Relaxed structures from a DFT study of an O vacancy near the interface of amorphous HfO2 on amorphous SiO2 (model 2)

They can include metastable forms and reference structures, such as a clean host or a free molecule. Learned potentials proposed many of the starting structures, and made any amorphous part.

A reaction's end (Hf40O149Si35), relaxed in HSE06:
224
Lattice="11 0 0 0 11 0 0 0 24.807" pbc="T T T"
O 3.121 1.675 0.008
Hf 7.727 1.778 0.305
O 4.953 9.386 0.446
O 7.241 8.041 0.481
O 2.427 9.895 0.45
Hf 1.411 0.732 0.684
O 0.758 7.669 0.693
O 8.735 3.333 1.032
Hf 6.636 4.506 1.099
O 5.321 6.164 1.169
Hf 8.614 9.277 1.277
O 4.528 3.845 1.439
Hf 10.541 4.203 1.477
Hf 4.524 1.869 1.61
O 0.295 2.212 1.65
Hf 3.363 5.547 1.642
O 8.213 0.224 1.72
Hf 5.4 8.034 1.837
O 6.522 2.313 1.963
O 3.373 7.754 1.965
O 1.552 4.497 2.164
Hf 1.55 8.694 2.155
O 0.658 10.657 2.237
O 9.876 8.516 2.495
O 2.753 1.244 2.581
O 7.377 5.25 2.689
O 6.815 9.225 2.846
O 5.127 0.353 2.91
O 10.249 5.482 3
Hf 7.074 0.352 3.379
Hf 0.657 1.385 3.543
O 1.137 7.253 3.582
O 3.242 5.665 3.682
O 5.41 7.199 3.926
Hf 1.246 5.167 4.028
Hf 10.1 7.306 4.029
O 2.289 9.641 4.16
Hf 3.614 0.199 4.3
O 0.002 3.189 4.381
Hf 7.165 5.527 4.572
O 7.535 1.778 4.704
O 10.181 0.763 4.774
O 8.226 7.293 4.795
O 7.882 10.135 4.924
O 1.98 1.317 5.043
O 5.489 4.43 5.022
Hf 6.453 8.602 5.025
O 4.444 1.884 5.098
O 4.968 10 5.242
O 10.708 8.887 5.265
O 8.089 4.062 5.429
Hf 4.235 6.005 5.425
O 10.962 5.979 5.499
O 2.412 4.521 5.649
Hf 9.423 2.59 5.663
Hf 6.163 2.676 5.984
Hf 1.649 8.955 5.952
Hf 9.47 10.362 6.139
Hf 2.894 2.724 6.24
O 6.253 6.676 6.153
O 3.029 7.483 6.209
O 2.802 10.387 6.869
O 6.044 0.905 7.067
O 8.917 1.086 7.105
O 6.32 8.932 7.058
O 9.989 3.802 7.238
O 4.526 3.148 7.271
Hf 0.047 5.548 7.397
O 8.899 8.933 7.528
O 0.306 10.094 7.475
Hf 4.852 10.258 7.548
O 4.359 5.694 7.641
O 0.98 7.522 7.743
O 1.816 2.156 7.793
O 7.144 3.262 7.779
Hf 7.449 7.372 7.787
O 9.39 6.488 8.069
O 1.801 5.017 8.252
Hf 2.953 6.853 8.341
Hf 1.701 0.173 8.653
Hf 7.277 1.248 8.733
Hf 10.461 8.525 8.736
Hf 5.312 4.169 8.831
O 6.999 5.549 8.82
O 3.935 8.619 8.78
Hf 8.707 4.273 8.961
O 3.609 0.528 9.055
O 6.025 10.623 9.17
Hf 1.478 3.397 9.506
O 10.689 4.57 9.536
O 7.158 8.096 9.55
O 5.851 2.371 9.711
O 8.823 2.425 9.72
O 0.519 1.526 9.767
O 3.485 3.496 9.971
O 1.704 9.556 10.036
O 10.25 9.958 10.169
O 8.062 0.085 10.303
O 2.903 6.741 10.393
O 10.739 7.397 10.427
O 5.165 5.344 10.508
Hf 9.844 0.887 10.806
Hf 4.423 1.34 10.784
O 8.648 5.389 10.779
Hf 3.497 8.698 10.833
Hf 6.547 9.638 10.856
Hf 6.813 6.483 10.962
O 1.433 4.471 11.276
O 5.327 7.979 11.282
O 4.564 10.341 11.261
Hf 10.611 5.475 11.422
Hf 3.45 4.994 11.611
Hf 0.285 8.978 11.725
O 2.693 1.648 11.771
O 7.886 8.1 11.868
O 6.014 1.218 12.046
O 0.404 0.329 12.183
O 8.73 1.457 12.58
O 2.171 8.992 12.637
O 4.725 3.932 12.765
O 6.538 5.867 12.818
O 0.359 7.05 12.751
Si 1.633 1.158 12.883
Si 9.008 3.184 12.873
O 7.341 10.234 12.868
Si 7.211 0.897 13.008
O 7.393 3.438 12.987
O 9.845 9.362 13.029
O 2.765 5.993 13.238
Si 8.327 8.913 13.171
Si 6.14 4.423 13.379
O 0.362 4.904 13.73
O 1.099 2.405 13.762
Si 1.313 6.249 13.831
O 2.391 0.211 13.962
Si 2.346 9.627 14.153
O 9.643 3.11 14.413
Si 0.207 3.488 14.535
O 6.929 1.142 14.562
O 7.965 8.212 14.556
O 3.715 9.018 14.703
O 6.117 4.429 15.002
O 1.123 9.303 15.18
O 1.315 6.792 15.362
O 8.332 5.804 15.647
O 5.944 9.946 15.7
Si 6.118 0.536 15.803
Si 8.499 7.414 15.855
O 4.628 1.169 15.954
O 0.707 3.803 16.029
O 10.023 7.846 16.046
Si 4.655 9.018 15.999
Si 0.609 8.062 16.105
Si 7.163 4.783 16.166
O 5.156 7.527 16.291
O 7.743 3.436 16.837
O 2.667 2.484 17.032
O 6.95 0.933 17.127
O 7.611 7.806 17.157
Si 4.114 1.873 17.327
O 3.836 9.54 17.283
Si 1.363 3.335 17.419
O 6.372 5.511 17.375
Si 6.176 7.091 17.47
O 0.938 8.271 17.679
Si 6.873 2.43 17.751
O 5.304 2.881 17.772
O 0.184 2.549 18.224
O 1.889 4.499 18.436
O 3.954 0.821 18.543
Si 3.627 10.262 18.711
O 5.563 7.463 18.882
Si 0.854 9.068 19.104
O 7.465 2.348 19.222
O 2.116 10.052 19.176
O 10.573 10.052 19.254
O 9.622 4.306 19.538
Si 10.605 3.005 19.671
O 4.587 9.667 19.853
Si 2.06 4.395 20.058
O 8.185 10.906 20.134
Si 5.224 8.247 20.234
Si 8.167 1.493 20.378
O 9.75 1.869 20.407
O 0.84 8.096 20.396
O 3.511 3.854 20.509
O 7.867 6.209 20.488
O 9.065 8.466 20.505
Si 9.495 10.003 20.461
O 0.901 3.374 20.575
O 1.848 5.815 20.743
Si 9.077 5.174 20.797
O 4.263 7.333 21.14
O 6.565 8.5 21.068
Si 7.916 7.652 21.241
O 10.302 6.067 21.287
Si 0.725 6.795 21.349
O 5.946 4.108 21.602
O 7.37 1.896 21.719
Si 4.366 3.951 21.877
O 10.066 10.395 21.917
O 8.552 4.197 21.974
Si 7.199 3.392 22.334
O 4.197 2.483 22.609
O 3.923 5.289 22.701
Si 4.302 6.891 22.699
O 8.223 7.511 22.826
O 0.955 7.061 22.915
O 3.882 10.748 23.206
O 5.777 6.974 23.318
O 3.479 8.083 23.47
Si 9.984 10.831 23.466
Si 4.229 1.266 23.657
O 8.823 0.909 23.769
O 0.39 0.504 23.877
O 6.903 3.244 23.919
Si 7.23 7.008 23.999
Si 3.688 9.482 24.275
Si 0.983 6.473 24.439
O 9.637 9.606 24.477
O 7.642 5.614 24.612
O 5.522 1.215 24.67
O 10.892 5.288 24.712
O 2.434 5.841 24.765
